{"formula": "Cu7Pt4Rh", "sg": "P-3m1", "xc": "DFT (r2SCAN)", "Cu–Cu nearest-neighbor distance [Å]": 2.49, "shortest Rh–Cu distance [Å]": 2.60, "shortest Pt–Cu distance [Å]": 2.65}
{"formula": "IrSr6Ba2", "sg": "Fm-3m", "xc": "DFT (r2SCAN)", "shortest Sr–Ir distance [Å]": 2.94, "shortest Ba–Sr distance [Å]": 4.37}
{"formula": "Y3Ru2Ge4", "sg": "C2/m", "xc": "DFT (r2SCAN)", "shortest Ru–Ge distance [Å]": 2.42, "shortest Y–Ge distance [Å]": 2.94}
{"formula": "Cu2Ag4F9", "sg": "C2/c", "xc": "DFT (r2SCAN)", "shortest Cu–F distance [Å]": 1.87, "shortest Ag–F distance [Å]": 2.30}
{"formula": "cristobalite-He II (HeSiO2)", "xc": "DFT (r2SCAN)", "shortest Si–O distance [Å]": 1.60, "shortest He–O distance [Å]": 2.89}
{"formula": "Sc2IrPtGa4", "sg": "Amm2", "xc": "DFT (r2SCAN)", "shortest Ir–Ga distance [Å]": 2.53, "shortest Pt–Ga distance [Å]": 2.55, "shortest Sc–Ir distance [Å]": 2.80, "shortest Sc–Pt distance [Å]": 2.80}
{"formula": "ScNbFe2", "sg": "P4/mmm", "xc": "DFT (r2SCAN)", "shortest Nb–Fe distance [Å]": 2.61, "shortest Sc–Fe distance [Å]": 2.77}
{"formula": "GaHf4S8", "sg": "F-43m", "xc": "DFT (r2SCAN)", "shortest Ga–S distance [Å]": 2.36, "shortest Hf–S distance [Å]": 2.52}
{"formula": "BiKrF7", "sg": "P21/c", "xc": "r2SCAN+rVV10", "shortest Kr–F distance [Å]": 1.81, "shortest Bi–F distance [Å]": 1.98}
{"formula": "AgPd3Hf8", "sg": "P4/mmm", "xc": "DFT (r2SCAN)", "shortest Hf–Pd distance [Å]": 2.87, "shortest Hf–Ag distance [Å]": 3.00}
{"formula": "VFeTl2F6", "sg": "I4/mmm", "xc": "r2SCAN+U", "shortest Fe–F distance [Å]": 2.01, "shortest V–F distance [Å]": 2.10, "shortest Tl–F distance [Å]": 2.95}
{"formula": "In6Ag6La", "sg": "Immm", "xc": "DFT (r2SCAN)", "Ag–Ag nearest-neighbor distance [Å]": 2.86, "shortest Ag–In distance [Å]": 2.88, "In–In nearest-neighbor distance [Å]": 2.98, "shortest La–In distance [Å]": 3.36}